Task: estimate the r2SCAN meta-GGA result for Na4SnO3 in Cc.
Answer: formation energy per atom -1.54 eV/atom

Task: estimate the DFT (PBEsol) result for the barium rhodium germanide Ba3Rh4Ge4 in I-43m, cubic.
Answer: magnetic moment per atom 0.00 μB per atom

Q: What does r2SCAN meta-GGA give for the Ca-Sn compound CaSn4 in Cmmm, orthorhombic?
A: The calculated density is 6.34 g/cm³, the decomposition energy (negative if stable) is 130 meV per atom, the cohesion energy is 3.22 eV/atom and the density of states at the Fermi level is 0.48 per eV per atom.

Task: estimate the r2SCAN meta-GGA result for the sodium thallium selenide NaTlSe in P4/nmm, tetragonal.
Answer: calculated density 6.06 g/cm³, decomposition energy (negative if stable) 42 meV per atom and cohesion energy 2.71 eV/atom

Task: estimate the r²SCAN+rVV10 result for Cl2Hf2N in P-3m1, trigonal.
Answer: computed energy band gap 0.00 eV

Q: What does DFT (PBEsol) give for CaHLaN2 in R3m, rhombohedral?
A: The magnetic moment per atom is 0.00 μB per atom.

Q: What does r²SCAN+rVV10 give for cesium hexachlorogermanate in Fm-3m, cubic?
A: The computed energy band gap is 2.52 eV.

Q: What does r2SCAN meta-GGA give for the barium cadmium germanide BaCd2Ge2 in I4/mmm, tetragonal?
A: The calculated density is 6.71 g/cm³, the decomposition energy (negative if stable) is -11 meV per atom, the cohesion energy is 2.81 eV/atom and the density of states at the Fermi level is 0.17 per eV per atom.

Q: What does r2SCAN meta-GGA give for AgInGeS4 in I-4?
A: The V/N is 23.5 Å^3/atom.

Q: What does a learned potential, quasi-harmonic to first order, on a structure that the potential relaxed and DFT didn't give for the Pr-Pd-In compound PrPdIn5 in P4/mmm, tetragonal?
A: The average linear thermal expansion coefficient at 300 K (machine-learning potential) is 15.4 ppm/K, the mean linear thermal expansion coefficient from 300 to 1000 K predicted by a machine-learning potential is 15.7 ppm/K, the mean Grüneisen constant at 300 K using a machine-learned force field is 1.94, the thermal pressure coefficient αK_T at 300 K (MLIP) is 3.36 MPa/K, the αa(300 K) from a machine-learned interatomic potential is 14.4 ppm/K and the αb (300 K, MLIP) is 14.4 ppm/K.

Task: estimate the HSE06 hybrid DFT result for LiNb3O8 in P-62m.
Answer: ε∞ 5.81, lowest zone-center optical phonon frequency -251 cm^-1 and maximum phonon frequency ω_max at Γ (with NAC) 961 cm^-1

Q: What does r²SCAN+rVV10 give for AsBrO in P2_1/m, monoclinic?
A: The formation energy per atom is -0.85 eV/atom.

Q: What does r²SCAN+U give for MoF3 in R-3c?
A: The magnetic moment per atom is 0.00 μB per atom.

Task: estimate the r²SCAN+rVV10 with independent particles and HSE06's gap, at long wavelengths result for columbite-type magnesium niobate (gap: HSE06, wavelength: 589, thickness: 500).
Answer: static refractive index in the independent-particle approximation 2.15 and IPA birefringence Δn(0) in the static limit 0.103

Q: What does DFT (PBEsol) give for AsNbSi in P4/nmm, tetragonal?
A: The magnetic moment per atom is 0.00 μB per atom.

Q: What does r²SCAN+rVV10 give for the lithium beryllium phosphide LiBeP in F-43m, cubic?
A: The magnetic moment per atom is 0.00 μB per atom.

Task: estimate the r²SCAN+rVV10 result for F2O2Re in P4/mmm, tetragonal.
Answer: formation energy per atom -2.01 eV/atom

Q: What does Boltzmann equation in r²SCAN give for the yttrium cobalt oxide YCo3O6 in C2/m, monoclinic (temperature: 300)?
A: The isotropic average of the lattice thermal conductivity tensor at 300 K (Boltzmann transport, r2SCAN meta-GGA) is 31.33 W/m·K, the lattice thermal conductivity along the least conductive direction at 300 K (r2SCAN) is 14.81 W/m·K, the r2SCAN anisotropy ratio (max/min) of the lattice thermal conductivity κL at 300 K is 3.0, the mean relative phonon linewidth at 300 K (r2SCAN) is 0.5 % and the relative coherence contribution to the lattice thermal conductivity at 300 K (BTE, r2SCAN) is 1 %.

Task: estimate the r2SCAN meta-GGA result for LaPt2Ag3 in P6/mmm.
Answer: V/N 19.9 Å^3/atom

Task: estimate the r²SCAN+rVV10 result for SbTe4TlZn2 in P-3m1, trigonal.
Answer: formation energy per atom -0.32 eV/atom

Task: estimate the r2SCAN meta-GGA result for the Pd-Zn-Al compound Pd4ZnAl3 in Im-3m, cubic.
Answer: formation energy per atom -0.82 eV/atom

Task: estimate the HSE06 hybrid DFT result for boron oxyfluoride in Pmn2_1, orthorhombic.
Answer: computed energy band gap 11.15 eV

Q: What does r2SCAN meta-GGA give for the ytterbium nickel germanide YbNi2Ge2 in I4/mmm, tetragonal?
A: The formation energy per atom is -0.63 eV/atom.

Q: What does r2SCAN meta-GGA give for the Ca-Pd-Be compound Ca2Pd2Be in Immm, orthorhombic?
A: The calculated density is 5.02 g/cm³, the decomposition energy (negative if stable) is 6 meV per atom, the cohesion energy is 3.81 eV/atom and the density of states at the Fermi level is 0.45 per eV per atom.